Calculated properties

According to r²SCAN+rVV10, Co-doped monoclinic ZrO2 (P21/c) with Co on 9.38% of cation sites and charge-compensating vacancies on 4.69% of O sites (zero stress, one Zr29Co3O61 special quasirandom structure (SQS)) has a mean Co charge state from Bader partitioning, positive for electron loss of 1.37 e, a mean Zr charge state from Bader partitioning, positive for electron loss of 2.67 e and a mean O charge state from Bader partitioning, positive for electron loss of -1.34 e.